Calculations on an ordered monolayer of the carboxylic acid C9H18O2 (R-COOH → RCOO* + ½ H2, R = octyl) on bare Mo(110) surface (Γ = 3.58 molecules nm⁻², 1/cell) with BEEF-vdW on rev-vdW-DF2 geometries (remark: not checked against measurements) yield a work function of the unfunctionalized surface of 4.79 eV.